First-principles data

Calculations on Ca3Na2Si6O16 (space group P-1) with r²SCAN with HSE06 band edges (remark: only lower bounds) yield a p-type Fermi-level pinning energy relative to the valence band maximum of 2.13 eV and an n-type doping limit (E_CBM − E_F) of 1.30 eV. With r²SCAN with HSE06 band edges, we obtain for chalcopyrite ZnSnN2 (space group I-42d) a p-type Fermi-level pinning energy relative to the valence band maximum of 0.91 eV and an n-type doping limit (E_CBM − E_F) of -1.12 eV. With r²SCAN with HSE06 band edges, we obtain for CaGaO4B (space group Ccc2) (remark: only lower bounds) a p-type Fermi-level pinning energy relative to the valence band maximum of 1.23 eV and an n-type doping limit (E_CBM − E_F) of 0.41 eV. Calculations on InY3O6 (space group R-3) with r²SCAN with HSE06 band edges yield a p-type Fermi-level pinning energy relative to the valence band maximum of 0.67 eV and an n-type doping limit (E_CBM − E_F) of 0.83 eV. With r²SCAN+rVV10 with HSE06 band edges, we obtain for CdCu2GeTe3S (space group Cm) a p-type Fermi-level pinning energy relative to the valence band maximum of -0.14 eV and an n-type doping limit (E_CBM − E_F) of 0.30 eV. Calculations on TeOF2 (space group P21) with r²SCAN+rVV10 with HSE06 band edges yield a p-type Fermi-level pinning energy relative to the valence band maximum of 2.19 eV and an n-type doping limit (E_CBM − E_F) of 2.04 eV. Calculations on InMg2SbN4 (space group Pmn21) with r²SCAN with HSE06 band edges yield a p-type Fermi-level pinning energy relative to the valence band maximum of 1.26 eV and an n-type doping limit (E_CBM − E_F) of -0.03 eV. With r²SCAN+rVV10 with HSE06 band edges, we obtain for AlInAs2 (space group R3m) a p-type Fermi-level pinning energy relative to the valence band maximum of -0.48 eV and an n-type doping limit (E_CBM − E_F) of -0.41 eV. With r²SCAN with HSE06 band edges, we obtain for zincite (zinc(II) oxide) a p-type Fermi-level pinning energy relative to the valence band maximum of 0.03 eV and an n-type doping limit (E_CBM − E_F) of -1.87 eV. Calculations on gallium(II) selenide (GaSe) (space group C2/m) with r²SCAN+rVV10 with HSE06 band edges yield a p-type Fermi-level pinning energy relative to the valence band maximum of -0.41 eV and an n-type doping limit (E_CBM − E_F) of -0.07 eV. Calculations on Cu2MgSiS4 (space group I-42m) with r²SCAN with HSE06 band edges yield a p-type Fermi-level pinning energy relative to the valence band maximum of 0.21 eV and an n-type doping limit (E_CBM − E_F) of 1.78 eV. Calculations on Mg2Te2O7 (space group Cm) with r²SCAN with HSE06 band edges yield a p-type Fermi-level pinning energy relative to the valence band maximum of 1.39 eV.